{"formula": "cubic indium(III) phosphide", "sg": "No. 216", "case": "Na_i center, net charge +1 e", "xc": "HSE06 hybrid DFT", "nearest-neighbor Na–P distance (4 P atoms) [Å]": 2.62, "harmonic sodium–phosphorus stretch constant for the 4 closest phosphorus atoms [eV/Å²]": 3.1, "nearest-neighbor Na–In distance (6 In atoms) [Å]": 3.06, "harmonic sodium–indium stretch constant for the 6 closest indium atoms [eV/Å²]": 1.5}